Task: estimate the r²SCAN result for monoclinic LaSc3Se6 (No. 11).
Answer: formation energy -2.04 eV/atom

Q: What does HSE06 give for Ho3TaO7 (C2221)?
A: The formation energy is -3.57 eV/atom.